Simulation summary

compound & symmetry & system & functional & result \\
\hline
C₂SiV₄ & Cmcm & Sb_Si defect, 1/6 substitution & DFT-PBEsol & density of states within about 0.4 eV of the Fermi energy 0.626 states/eV per atom \\
ordered Cd₀.₆₂₅Hg₀.₃₇₅S & P3m1 & Te_S defect (site 3 of 8), 1/24 substitution & DFT-r2SCAN & substitution energy E_sub 0.38 eV \\